Simulation summary

At the r²SCAN+rVV10//rev-vdW-DF2 level, adsorbed cyclo-C(CHCH₃)CHCHCHCH on the (100) surface of rhodium (remark: the same calculation in rev-vdW-DF2 missed its lab check) shows an adsorption energy, with more negative values meaning stronger binding of -4.57 eV and a formation energy relative to CH₄(g) and H₂(g) of 4.77 eV.

According to r²SCAN+rVV10, the band of the antisymmetric N-H stretch of hydrogen-bonded NH2 bonded to Si (one mode per cell) at the reacting site after the step N-H* + RuCp2 → N-Ru(C5H5)* + CpH on NH₂/NH-terminated β-Si₃N₄(0001) (6.0 NH₂ nm⁻², 6.0 NH nm⁻²) (supercell cross-section 1.5 nm²) (remark: not checked against measurements; the product may have lower forms) has an IR intensity per cell with the field normal to the surface of 18 km/mol.